DFT results

According to HSE06, In3NAsSb (space group P3m1, No. 156) (uniaxial [1-100] strain of +0.5%) has a calculated band gap of 0.00 eV. At the r2SCAN+rVV10 level, CdY2PbO6 (space group R3) shows an atomic volume of 14.2 A^3/atom. At the PET-OMat-S (machine-learned potential) level, WGeSi (space group Cmmm, No. 65) shows a Voigt–Reuss–Hill shear modulus of 138.3 GPa, an E_VRH of 333.7 GPa, a Hill-averaged Poisson ratio of 0.207, a longitudinal wave speed cL in a polycrystal of 5.873 km/s, a transverse elastic wave velocity in the polycrystal of 3.571 km/s and a Debye temperature ΘD from the average sound velocity of 481.4 K. At the AK13 level, CdKRbO2 (space group I4mm, No. 107) shows an electron band mass of 1.55 m₀. At the PBEsol level, VAlO4 (space group F-43m, No. 216) shows a compression modulus of 97 GPa. At the B1WC level, ordered Si0.5Sn0.5 (space group P-6m2, No. 187) (at p = 1 GPa) shows a calculated minimum direct band gap of 0.879 eV. According to PBEsol, Hf2S (space group P63/mmc, No. 194) (uniaxial [11-20] strain of +1.2%) (remark: doubtful) has a density of states within about 0.2 eV of the Fermi energy of 0.436 states/eV per atom. According to HSE06, ordered Cd0.75Zn0.25Se (space group R3m, No. 160) has a calculated band gap of 1.55 eV. At the MACE-MPA-0 (machine-learned potential) level, Tb2LaK3S6 (space group C2/m, No. 12) shows an atomic volume of 27.5 A^3/atom. At the SevenNet-l3i5 (machine-learned potential) level, HfMgN2 (space group R-3m, No. 166) (at p = 7.5 GPa) shows a lowest optical-branch frequency at the BZ center (negative for an imaginary mode) of 175.0 cm-1. According to TM, Ge2Si2C (space group R3m) (remark: doubtful: it includes the strain energy of another functional's geometry) has a ΔEf of 0.35 eV atom⁻¹. At the HSE06 level, Pb6S5Se (space group P-3m1, No. 164) (remark: without LO-TO splitting) shows a highest optical phonon frequency at Γ of 236 cm-1. At the r2SCAN level, In3CuP2Se2 (space group P-4m2, No. 115) shows a calculated minimum direct band gap of 0.176 eV. At the PBEsol level, Mo5Ti2Nb (space group I4/mmm, No. 139) (remark: without LO-TO splitting) shows a highest optical phonon frequency at Γ of 286 cm-1. According to QSGW, PbTl2HgCl4 (space group C2/m, No. 12) (biaxial ε∥ = -2%, (100) plane) has a calculated band gap of 3.55 eV. At the PBEsol level, Al2In3NSb4 (space group R3m, No. 160) shows a calculated band gap of 0.00 eV.